At the r²SCAN+rVV10 shifted to the HSE06 gap level, orthorhombic Rb3PaTe4 [Cmmm, orthorhombic] shows a refractive index n along [100] at λ = 589 nm of 2.44, a n_b(589 nm) of 2.95 and an index of refraction for c-polarized light (589 nm) of 3.13. According to r²SCAN+rVV10, monoclinic Sr2Cu2Cl7 [C2/m, monoclinic] has a calculated bandgap energy of 0.32 eV.